Compound & Space group & Case & Method & Result \\
\hline
Ga3AlN3P & P3m1 & +4.5% shear strain between [11-20] and [1-100] & PET-MAD-S 1.6 (machine-learned potential) & strain energy 6.233 meV atom⁻¹; stress in shear 3.432 GPa \\
wurtzite ZnSe & P63mc & -0.8% uniaxial strain along [0001] & PBE & strain energy 0.508 meV atom⁻¹; axial stress under uniaxial loading (tensile positive) -0.800 GPa \\